First-principles data

We ran rev-vdW-DF2 on S-substituted PtSi(011) (Si-terminated, one Si → S, site depth 5.1 Å) (b < a < c setting) and found that its vertical position of S above the clean surface's outermost atoms is -5.01 Å, its S offset from the lattice site is 0.24 Å, its nearest-neighbor S–Pt distance is 2.50 Å, its nearest-neighbor S–Si distance is 3.05 Å, its Bader effective charge of S is -0.31 e and its maximum host-atom displacement is 0.37 Å.
When S substituting for one Si atom 4.2 Å beneath the Ru/Si-terminated (110) surface of CsCl-type RuSi is calculated with rev-vdW-DF2, the vertical position of S above the clean surface's outermost atoms is -4.08 Å, the S offset from the lattice site is 0.13 Å, the nearest-neighbor S–Ru distance is 2.35 Å, the Bader effective charge of S is -0.35 e and the maximum host-atom displacement is 0.07 Å.
When S in place of one Sc atom 2.6 Å below the Al/Sc-terminated Al3Sc(111) surface (S relaxes off the site) is calculated with rev-vdW-DF2, the vertical position of S above the clean surface's outermost atoms is -1.68 Å, the S offset from the lattice site is 1.34 Å, the nearest-neighbor S–Al distance is 2.37 Å, the nearest-neighbor S–Sc distance is 2.67 Å, the Bader effective charge of S is -1.76 e and the maximum host-atom displacement is 0.41 Å.
We ran rev-vdW-DF2 on S-substituted Al3Ti(110) (Al-terminated, one Al → S, site depth 5.4 Å) (remark: not fully relaxed) and found that its vertical position of S above the clean surface's outermost atoms is -5.35 Å, its S offset from the lattice site is 0.00 Å, its nearest-neighbor S–Al distance is 2.73 Å, its nearest-neighbor S–Ti distance is 2.75 Å, its Bader effective charge of S is -1.41 e and its maximum host-atom displacement is 0.14 Å.
We ran rev-vdW-DF2 on subsurface interstitial S under the Si-terminated tetragonal MoSi2(112) surface (1.2 S atoms/nm², most stable site 2.15 to 4.3 Å deep) (remark: metastable, as a structure with a displaced host atom lies over 1 eV lower) and found that its vertical position of S above the clean surface's outermost atoms is -4.02 Å, its nearest-neighbor S–Si distance is 2.14 Å, its nearest-neighbor S–Mo distance is 2.22 Å and its Bader effective charge of S is -1.55 e.
When atomic sulfur on Ru(0001) (1.7 × 10¹⁴ S atoms/cm², lowest-energy position) is calculated with rev-vdW-DF2, the vertical position of S above the clean surface's outermost atoms is 1.70 Å, the nearest-neighbor S–Ru distance is 2.32 Å and the Bader effective charge of S is -0.41 e.
We ran rev-vdW-DF2 on substitutional S at a site 3.1 Å below the W(100) surface and found that its vertical position of S above the clean surface's outermost atoms is -3.60 Å, its S offset from the lattice site is 0.53 Å, its nearest-neighbor S–W distance is 2.45 Å, its Bader effective charge of S is -0.89 e and its maximum host-atom displacement is 0.08 Å.
When substitutional S at a site 1.8 Å below the Cu(100) surface is calculated with rev-vdW-DF2 (remark: metastable, as the impurity lies over 1 eV lower away from the site), the vertical position of S above the clean surface's outermost atoms is -1.01 Å, the S offset from the lattice site is 0.74 Å, the nearest-neighbor S–Cu distance is 2.27 Å, the Bader effective charge of S is -0.61 e and the maximum host-atom displacement is 0.21 Å.
When S_W in WSi2(112) (tetragonal, Si-terminated, site depth 3.1 Å) (S does not stay on-site when relaxed) is calculated with rev-vdW-DF2, the vertical position of S above the clean surface's outermost atoms is -2.35 Å, the S offset from the lattice site is 0.95 Å, the nearest-neighbor S–Si distance is 2.24 Å, the nearest-neighbor S–W distance is 2.53 Å, the Bader effective charge of S is -1.22 e and the maximum host-atom displacement is 0.46 Å.
When substitutional S at a lattice site 0.7 Å below the stepped Mo(321) surface is calculated with rev-vdW-DF2, the vertical position of S above the clean surface's outermost atoms is -0.54 Å, the S offset from the lattice site is 0.78 Å, the nearest-neighbor S–Mo distance is 2.44 Å, the Bader effective charge of S is -0.91 e and the maximum host-atom displacement is 0.14 Å.
We ran rev-vdW-DF2 on the saddle point for S migration into the Rh(111) surface (1.8 S/nm², most stable surface site ↔ most stable subsurface site within the top 2.15 Å) (remark: the saddle leads to a state with a displaced host atom) and found that its vertical position of S above the clean surface's outermost atoms is 0.43 Å, its nearest-neighbor S–Rh distance is 2.08 Å and its Bader effective charge of S is -0.24 e.
We ran rev-vdW-DF2 on S in place of one Ta atom 1.3 Å below the Al-terminated Al3Ta(110) surface (S relaxes off the site) (remark: metastable, as the impurity lies over 1 eV lower away from the site) and found that its vertical position of S above the clean surface's outermost atoms is -0.83 Å, its S offset from the lattice site is 1.09 Å, its nearest-neighbor S–Al distance is 2.51 Å, its Bader effective charge of S is -1.69 e and its maximum host-atom displacement is 0.75 Å.